Calculations on the (10-10) surface plane of UBi2O6 (P-3m1, trigonal) (10.0 Å thick film) with DFT-r2SCAN yield a valence band maximum below the vacuum level of 6.34 eV.
With DFT-HSE06, we obtain for the (11-20) surface of Mg2Zn3Se4Te (R3m) (6.2 Å film) a valence band maximum below the vacuum level of 6.30 eV.
Calculations on the (100) surface plane of Ca2MgSe3 (Immm, orthorhombic) (6.1 Å thick film) with r2SCAN+D3(BJ)-ATM yield a valence band maximum below the vacuum level of 4.24 eV.
Calculations on the (100) surface of Na2ZnPH (P21/m) (12.0 Å film) with DFT-r2SCAN yield a valence band maximum below the vacuum level of 2.24 eV.
Calculations on the (11-20) surface plane of Lu2O2Se (P6_3/mmc, hexagonal) (3.7 Å thick film) with DFT-PBEsol yield a valence band maximum below the vacuum level of 5.83 eV.
Calculations on the (010) surface plane of anticotunnite Li2O (6.2 Å thick film) with r2SCAN+rVV10 yield a valence band maximum below the vacuum level of 4.07 eV.
With r2SCAN+rVV10, we obtain for an ultrathin sheet of Pb2ZnO2Cl2 (C2/m, monoclinic) (layer count 1) a valence band maximum below the vacuum level of 6.08 eV.
With DFT-PBEsol, we obtain for Mg at the P position in a sheet of AgP2VS6 (sublattice concentration 1/4) (remark: not the ground state; doubtful) a valence band maximum below the vacuum level of 5.67 eV.
Calculations on an ultrathin sheet of alpha-SnO (2 layers thick) with rev-vdW-DF2 yield a valence band maximum below the vacuum level of 4.77 eV. When SnO (P4/nmm) is measured, the ionisation energy is 4.65 eV (film, p-type, measured in air, photoelectron spectroscopy in air).
With DFT-HSE06, we obtain for a (11-20)-oriented film of KScSe2 (~14 Å thick, indexed on the ordered crystal's axes, outermost K replaced by Cs) a valence band maximum below the vacuum level of 4.07 eV.
With LDA+U, we obtain for a sheet of Mn2GeBr6 (C2/m) (1 layer) a valence band maximum below the vacuum level of 6.57 eV.
With HISS, we obtain for an ultrathin sheet of MnAs2F12 a valence band maximum below the vacuum level of 10.87 eV.
Calculations on the (001) surface plane of KInGe2O6 (C2/c, monoclinic) (10.9 Å thick film) with DFT-r2SCAN yield a valence band maximum below the vacuum level of 6.17 eV.
With DFT-PBEsol, we obtain for the (010) surface plane of MgY2HfO6 (P2_1/c, monoclinic) (5.7 Å thick film) a valence band maximum below the vacuum level of 5.53 eV.
With optPBE-vdW, we obtain for an ultrathin sheet of 4H-AgI (layer count 1) a valence band maximum below the vacuum level of 5.85 eV.
Calculations on an ultrathin sheet of GaAl2Te3 (C2/m, monoclinic) (layer count 1) with TASK yield a valence band maximum below the vacuum level of 5.13 eV.
Calculations on the (100) surface plane of CdHg2Te3 (I-4m2, tetragonal) (4.6 Å thick film) with DFT-r2SCAN yield a valence band maximum below the vacuum level of 5.34 eV.
Calculations on the (110) surface of Cu2CdSiS2Te2 (Fmm2) (11.5 Å film) with HSEsol yield a valence band maximum below the vacuum level of 5.93 eV.
Calculations on the (001) surface plane of SrHN (Cmcm, orthorhombic) (8.1 Å thick film) with HISS yield a valence band maximum below the vacuum level of 3.51 eV.
Calculations on the (11-20) surface plane of CsGeSbBr6 (P312, trigonal) (10.8 Å thick film) with DFT-PBEsol yield a valence band maximum below the vacuum level of 6.18 eV.
Calculations on a (010)-oriented film of Ag3MnF7 (thickness ≈ 11 Å, indices referred to the ordered cell) with DFT-HSE06 yield a valence band maximum below the vacuum level of 6.98 eV.
With DFT-HSE06, we obtain for the (10-10) surface plane of Sr2CdO3 (P-3m1, trigonal) (6.1 Å thick film) (remark: doubtful: the cells may differ in a second way, such as a distortion that only some of them made, so their differences needn't come from the stated change) a valence band maximum below the vacuum level of 5.25 eV.
Calculations on the (110) surface plane of Mg2ZnN2 (I4/mmm, tetragonal) (6.6 Å thick film) with r2SCAN+D3(BJ)-ATM yield a valence band maximum below the vacuum level of 4.53 eV.
Calculations on a (11-20) film of Ti2O3 (about 8 Å thick) with DFT-r2SCAN yield a valence band maximum below the vacuum level of 3.90 eV.
With HISS+SOC, we obtain for the (110) surface plane of In2PBi (I-42d, tetragonal) (4.5 Å thick film) a valence band maximum below the vacuum level of 5.19 eV.
With DFT-PBEsol, we obtain for the (010) surface plane of GaAlAsSb (Pmc2_1, orthorhombic) (7.2 Å thick film) a valence band maximum below the vacuum level of 4.62 eV.
Calculations on the (010) surface plane of Ga4AlP3Sb2 (Cm, monoclinic) (8.1 Å thick film) with DFT-HSE06 yield a valence band maximum below the vacuum level of 5.46 eV.
With DFT-PBEsol, we obtain for the (11-20) surface of NaAg2TlSe2 (P-3m1) (6.7 Å film) a valence band maximum below the vacuum level of 4.82 eV.
With DFT-r2SCAN, we obtain for the (100) surface of BeHgZn3Te5 (Imm2) (8.5 Å film) a valence band maximum below the vacuum level of 5.19 eV.
Calculations on a sheet of BiIn2Sb3Te9 (Cm) (1 layer) with rVV10 yield a valence band maximum below the vacuum level of 5.22 eV.
With rSCAN, we obtain for a sheet of Sn4PtS5Se5 (Cm) (2 layers) (remark: doubtful) a valence band maximum below the vacuum level of 6.31 eV.
With DFT-HSE06, we obtain for the (010) surface plane of InBiTe (Pnma, orthorhombic) (8.9 Å thick film) a valence band maximum below the vacuum level of 4.74 eV.